DFT results

Calculations on the Ir_{Si} defect in 4H-carborundum (P6_3mc, No. 186) (4H, hexagonal silicon site, +1 charge state, defect density 1e20 cm⁻³, electron-phonon scattering neglected) with HSE06 (partly with r2SCAN force constants) + T-matrix and Boltzmann transport (remark: the same calculation in r2SCAN missed its lab check on dopants that give free carriers; the defect's scattering is probably a little low; from a small supercell, whose images affect the defect strongly) yield an average defect scattering rate of 2 THz phonons from the force-constant difference alone of 0.043 ns⁻¹, an average defect scattering rate of 3 THz phonons from the force-constant difference alone of 0.24 ns⁻¹, an average defect scattering rate of 4 THz phonons from the force-constant difference alone of 0.87 ns⁻¹, an average defect scattering rate of 6 THz phonons from the force-constant difference alone of 9.3 ns⁻¹, an average defect scattering rate of 8 THz phonons from the force-constant difference alone of 100 ns⁻¹ and an average defect scattering rate of 12 THz phonons from the force-constant difference alone of 53 ns⁻¹.